At the r2SCAN meta-GGA level, triclinic MnCuF6 (space group P-1, #2) shows a crystallographic density D_x of 4.22 g/cm^3, a signed distance to the hull of all other phases (positive above) of -56 meV per atom and a cohesive energy of 3.90 eV atom⁻¹.
According to DFT (PBE), cubic InZnGd2 (space group Fm-3m, #225) has a crystallographic density D_x of 7.96 g/cm^3, a signed distance to the hull of all other phases (positive above) of 5 meV per atom, a cohesive energy of 3.13 eV atom⁻¹ and a density of states at the Fermi level of 0.62 per eV per atom.
According to r2SCAN meta-GGA, Co3Be2Si (space group Fd-3m) has a crystallographic density D_x of 6.26 g/cm^3, a signed distance to the hull of all other phases (positive above) of 391 meV per atom, a cohesive energy of 4.45 eV atom⁻¹ and a density of states at the Fermi level of 0.46 per eV per atom.
At the r2SCAN+U level, monoclinic LiMnPO4 (lithium manganese(II) phosphate) (space group Cc, #9) shows a crystallographic density D_x of 2.96 g/cm^3. Measurements on LiMnPO4 (lithiophilite, Pnma) find a density of 3.5 g/cm³.
At the r2SCAN meta-GGA level, tetragonal BiLuO2Cl2 (space group P4mm, #99) shows a crystallographic density D_x of 7.74 g/cm^3, a signed distance to the hull of all other phases (positive above) of 38 meV per atom and a cohesive energy of 4.81 eV atom⁻¹.
According to r2SCAN meta-GGA, YB4 (space group P4/mbm) has a crystallographic density D_x of 4.33 g/cm^3, a signed distance to the hull of all other phases (positive above) of -115 meV per atom, a cohesive energy of 6.44 eV atom⁻¹ and a density of states at the Fermi level of 0.10 per eV per atom. When it is measured, the density is 4.32 g/cm³ (tetragonal, calculated from the unit cell).
According to r2SCAN+rVV10, monoclinic Ba2GeSe4 (space group P21/m, #11) has a crystallographic density D_x of 5.13 g/cm^3, a signed distance to the hull of all other phases (positive above) of -47 meV per atom and a cohesive energy of 4.36 eV atom⁻¹.
According to r2SCAN+U, tetragonal CoCrO4 (cobaltous chromate) (space group I-4, #82) has a crystallographic density D_x of 2.41 g/cm^3. Measurements on CoCrO4 (phase not stated) find a density of 4 g/cm³ (298 K).
At the r2SCAN meta-GGA level, Rb2U3O9 (space group Pmmm) shows a crystallographic density D_x of 6.94 g/cm^3, a signed distance to the hull of all other phases (positive above) of 34 meV per atom and a cohesive energy of 6.29 eV atom⁻¹.
According to r2SCAN+rVV10, CuBr-IV (space group P4/nmm) has a crystallographic density D_x of 5.58 g/cm^3 and a cohesive energy of 3.11 eV atom⁻¹. In the lab, CuBr (F-43m) shows a cohesive energy of 132.8 kcal/mol. In the lab, CuBr (γ, F-43m) shows a density of 5.137 g/cm³ (289 K, pycnometry).
At the r2SCAN+U level, monoclinic TiCaLi2O4 (space group Pc, #7) shows a crystallographic density D_x of 2.75 g/cm^3 and a signed distance to the hull of all other phases (positive above) of 62 meV per atom.
At the DFT (PBE) level, BeCO3 (space group Ama2) shows a crystallographic density D_x of 2.15 g/cm^3 and a cohesive energy of 6.12 eV atom⁻¹.
According to r2SCAN meta-GGA, monoclinic V7O3 (space group C2/m, #12) (spin-unpolarized) has a crystallographic density D_x of 6.37 g/cm^3, a cohesive energy of 5.46 eV atom⁻¹ and a density of states at the Fermi level of 0.606 per eV per atom.
At the r2SCAN+rVV10 level, monoclinic HgTl2O2 (space group C2/m, #12) shows a crystallographic density D_x of 10.17 g/cm^3 and a cohesive energy of 2.83 eV atom⁻¹.
According to r2SCAN+U, trigonal MnCoNiF6 (space group P312, #149) has a crystallographic density D_x of 4.54 g/cm^3 and a signed distance to the hull of all other phases (positive above) of 44 meV per atom.
According to r2SCAN+rVV10, KRe2N5 (space group P31m) (no spin) has a crystallographic density D_x of 5.95 g/cm^3 and a cohesive energy of 5.18 eV atom⁻¹.
At the r2SCAN+rVV10 level, monoclinic Sn2Zr5Te2S10 (space group Cm, #8) shows a crystallographic density D_x of 4.33 g/cm^3, a signed distance to the hull of all other phases (positive above) of 67 meV per atom and a cohesive energy of 5.23 eV atom⁻¹.
According to DFT (PBE), rhombohedral NiBr2 (nickel dibromide) (space group R-3m, #166) has a crystallographic density D_x of 4.36 g/cm^3, a signed distance to the hull of all other phases (positive above) of -143 meV per atom and a cohesive energy of 2.90 eV atom⁻¹. Experimentally, it has a density of 5.098 g/cm³ (300 K) and a cohesive energy of 2.96 eV per atom (heats of formation).
At the r2SCAN meta-GGA level, tetragonal YAgF4 (space group I4/mcm, #140) shows a crystallographic density D_x of 5.24 g/cm^3 and a cohesive energy of 5.10 eV atom⁻¹.
At the r2SCAN meta-GGA level, orthorhombic MnLi2N2 (space group Ibam, #72) shows a crystallographic density D_x of 3.21 g/cm^3 and a signed distance to the hull of all other phases (positive above) of -10 meV per atom.
According to r2SCAN+U, β-nickel(III) oxyhydroxide has a crystallographic density D_x of 4.55 g/cm^3 and a signed distance to the hull of all other phases (positive above) of 23 meV per atom. When NiO(OH) (β) is measured, the density is 4.68 g/cm³.
According to r2SCAN meta-GGA, tetragonal PtGd2BaO5 (space group P4/mbm, #127) has a crystallographic density D_x of 9.31 g/cm^3, a signed distance to the hull of all other phases (positive above) of -16 meV per atom and a cohesive energy of 6.23 eV atom⁻¹.
At the PBE+U level, LiCrVO3 (space group C2/m) shows a crystallographic density D_x of 4.58 g/cm^3.
At the r2SCAN meta-GGA level, monoclinic RuCoBa2O6 (space group C2/m, #12) shows a crystallographic density D_x of 6.63 g/cm^3, a signed distance to the hull of all other phases (positive above) of -17 meV per atom and a cohesive energy of 5.31 eV atom⁻¹.